Computed values

- Rb2SnBr6 [P-3m1]: r2SCAN+rVV10 formation energy -1.4 eV per atom
- Ce(HPO3)2 [P-3m1]: r2SCAN+rVV10 formation energy -2.3 eV per atom
- LiBaBi [Pnma]: r2SCAN+rVV10 formation energy -1.0 eV per atom
- Li2GeWO6 [C2]: r2SCAN meta-GGA formation energy -2.1 eV per atom
- Li2C3O6(OH)2 [C2/m]: r2SCAN+D4 formation energy -1.5 eV per atom
- In2Te3 (indium(III) telluride) [Pmmn]: r2SCAN+rVV10 formation energy -0.4 eV per atom; vs experimental value: In2Te3 (F-43m): formation enthalpy = -47.4 kcal/mol, or -0.411 eV/atom (298 K, combustion calorimetry)
- InBO2 [P2_1]: optB86b-vdW formation energy -1.9 eV per atom
- Rb2GeTe2Se [C2/m]: r2SCAN+rVV10 formation energy -0.8 eV per atom